Computed values

Task: estimate the harmonic transition-state theory on rev-vdW-DF2 result for the conversion of adsorbed Al(C2H5)2 and adsorbed TaI5 into adsorbed Al(C2H5)2I and adsorbed TaI4 on Al-terminated Al3Ta(110) (remark: this method missed its lab check on barriers; further bonds break past the saddle).
Answer: log10 of the reverse rate constant in s⁻¹ at 300 °C, per site at unit coverages -0.8

Q: What does harmonic transition-state theory on optB88-vdW//rev-vdW-DF2 give for the reaction AlH3Cl* → AlH3* + Cl* on Mo(110) (remark: the same calculation in rev-vdW-DF2 missed its lab check on barriers)?
A: The log10 of the reverse rate constant in s⁻¹ at 300 °C, per site at unit coverages is 5.5.

Q: What does harmonic transition-state theory on RPBE//rev-vdW-DF2 give for the reaction HiPr-amd* → iPr-amd* + H* on Co(0001) (HiPr-amd: N,N'-diisopropylacetamidine, iPr-amd: N,N'-diisopropylacetamidinate)?
A: The log10 of the reverse rate constant in s⁻¹ at 300 °C, per site at unit coverages is 2.7 and the log₁₀ of the surface reaction probability per collision from the gas phase at 300 °C is -20.2.

Q: What does harmonic transition-state theory on rev-vdW-DF2 give for SiHCl(a) → SiCl(a) + H(a) on the Ru(0001) facet (remark: this method missed its lab check on barriers)?
A: The log10 of the reverse rate constant in s⁻¹ at 300 °C, per site at unit coverages is 10.1.

Task: estimate the harmonic transition-state theory on optB88-vdW//rev-vdW-DF2 result for the surface reaction Mo(NH3)(OH)(ads) → Mo(NH2)(OH)(ads) + H(ads) on the Mo/N-terminated (001) plane of β-Mo2N (remark: the same calculation in rev-vdW-DF2 missed its lab check on barriers; the program warned about an electronic state).
Answer: log10 of the reverse rate constant in s⁻¹ at 300 °C, per site at unit coverages -2.3

Q: What does harmonic transition-state theory on RPBE//rev-vdW-DF2 give for the reaction SiH3SiH2* → SiH3* + SiH2* on Mo/Si-terminated tetragonal MoSi2(110)?
A: The log10 of the reverse rate constant in s⁻¹ at 300 °C, per site at unit coverages is 8.2.

Task: estimate the harmonic transition-state theory on r2SCAN+rVV10//rev-vdW-DF2 result for the reaction Rh(C2H4)2(Cp)* + O* → Rh(C2H4)2* + cyclo[CH(O)CHCHCHCH]* on Rh(211) (remark: the same calculation in rev-vdW-DF2 missed its lab check on barriers; a pose with a barely broken bond is lower; the barrier may be far too high, as the path may not begin at the reactant's lowest pose; only an estimate, as no saddle converged; the slab's lower magnetic state isn't used).
Answer: log10 of the reverse rate constant in s⁻¹ at 300 °C, per site at unit coverages -0.6

Task: estimate the harmonic transition-state theory on optB88-vdW//rev-vdW-DF2 result for the reaction Cu(C2H4)* → Cu* + C2H4* on Al-terminated θ-CuAl2(001) (remark: the same calculation in rev-vdW-DF2 missed its lab check on barriers; the surface itself rearranges).
Answer: log10 of the reverse rate constant in s⁻¹ at 300 °C, per site at unit coverages 9.6

Q: What does harmonic transition-state theory on RPBE//rev-vdW-DF2 give for Al(acac)Cl* dissociation to AlCl* and acac* on Al/Co-terminated CoAl(110) (acac: acetylacetonate) (remark: DFT didn't follow the whole path)?
A: The log10 of the reverse rate constant in s⁻¹ at 300 °C, per site at unit coverages is 8.9.

Q: What does harmonic transition-state theory on RPBE//rev-vdW-DF2 give for the reaction Si2* → 2 Si* on Ni/Si-terminated NiSi(111) (remark: the barrier may be far too high, as the path may not begin at the reactant's lowest pose)?
A: The log10 of the reverse rate constant in s⁻¹ at 300 °C, per site at unit coverages is 2.4.

Q: What does harmonic transition-state theory on rev-vdW-DF2 give for the reaction AlH(CH3)2* → Al(CH3)2* + H* on Al/Ni-terminated NiAl(110) precovered with 12.8 Al per nm² (0.94 nm² cell) (remark: this method missed its lab check on clean surfaces' barriers; an adsorbed state may be short-lived; the surface itself rearranges)?
A: The log10 of the reverse rate constant in s⁻¹ at 300 °C, per site at unit coverages is 13.0.

Task: estimate the harmonic transition-state theory on optB88-vdW//rev-vdW-DF2 result for the reaction SiH2Br2* → SiHBr2* + H* on Si/Ti-terminated C54-TiSi2(131) (axes a < b < c) (remark: the same calculation in rev-vdW-DF2 missed its lab check on barriers; the barrier may be too low, as DFT didn't follow the whole path; it probably has a faster way to split).
Answer: log10 of the reverse rate constant in s⁻¹ at 300 °C, per site at unit coverages 5.9 and log₁₀ of the surface reaction probability per collision from the gas phase at 300 °C 0.0

Q: What does harmonic transition-state theory on optB88-vdW//rev-vdW-DF2 give for SiH(CH3)2(a) → Si(CH3)2(a) + H(a) on the Ni(111) facet (remark: the same calculation in rev-vdW-DF2 missed its lab check on barriers)?
A: The log10 of the reverse rate constant in s⁻¹ at 300 °C, per site at unit coverages is 11.1.

Task: estimate the harmonic transition-state theory on RPBE//rev-vdW-DF2 result for scission of AlH2F* into AlH2* and F* on γ-TiAl(110) terminated by Al.
Answer: log10 of the reverse rate constant in s⁻¹ at 300 °C, per site at unit coverages 12.4 and log₁₀ of the surface reaction probability per collision from the gas phase at 300 °C 0.0

Q: What does harmonic transition-state theory on RPBE//rev-vdW-DF2 give for the O2(a) → 2 O(a) step on a Mo3Si(110) slab with Si termination (remark: a lower minimum than the products' lies just after the saddle; it probably has a faster way to split)?
A: The log10 of the reverse rate constant in s⁻¹ at 300 °C, per site at unit coverages is -16.3.

Task: estimate the harmonic transition-state theory on r2SCAN+rVV10//rev-vdW-DF2 result for splitting of chemisorbed SiCl2I2 into adsorbed SiClI2 and a chlorine adatom on Si-terminated WSi2(112) with the tetragonal structure (remark: the same calculation in rev-vdW-DF2 missed its lab check on barriers; further bonds break past the saddle).
Answer: log10 of the reverse rate constant in s⁻¹ at 300 °C, per site at unit coverages -2.0 and log₁₀ of the surface reaction probability per collision from the gas phase at 300 °C 0.0

Q: What does harmonic transition-state theory on r2SCAN+rVV10//rev-vdW-DF2 give for the reaction Co(CO)* → Co* + CO* on Si-terminated CoSi2(111) precovered with 2.7 Co per nm² (1.12 nm² cell) (remark: the same calculation in rev-vdW-DF2 missed its lab check on clean surfaces' barriers; may include the slab's own magnetism; the program warned about an electronic state; only an estimate, as no saddle converged)?
A: The log10 of the reverse rate constant in s⁻¹ at 300 °C, per site at unit coverages is 2.2.

Task: estimate the harmonic transition-state theory on RPBE//rev-vdW-DF2 result for the elementary step CH3CH2CH3* + * → CH3CH2CH2* + H* on TaSi2(10-12) with Si termination.
Answer: log10 of the reverse rate constant in s⁻¹ at 300 °C, per site at unit coverages 1.4 and log₁₀ of the surface reaction probability per collision from the gas phase at 300 °C -17.5

Q: What does harmonic transition-state theory on optB88-vdW//rev-vdW-DF2 give for the conversion of adsorbed Al(CH3)2Cl and adsorbed TiF4 into adsorbed Al(CH3)2ClF and adsorbed TiF3 on Al-terminated Al3Ti(110) (remark: the same calculation in rev-vdW-DF2 missed its lab check on barriers; only an estimate, as no saddle converged)?
A: The log10 of the reverse rate constant in s⁻¹ at 300 °C, per site at unit coverages is 3.5.